{"formula": "orthorhombic CaSiN2", "xc": "r2SCAN meta-GGA", "C11 [GPa]": 249, "C12 [GPa]": 33.4, "C13 [GPa]": 125, "C22 [GPa]": 266, "C23 [GPa]": 114, "C33 [GPa]": 295}
{"formula": "Al11PdSr", "sg": "C2/m", "xc": "r2SCAN meta-GGA", "C44 [GPa]": 47.7, "C55 [GPa]": 36.8, "C66 [GPa]": 47.0, "C15 [GPa]": -1.8, "C25 [GPa]": -9.3, "C35 [GPa]": 2.1}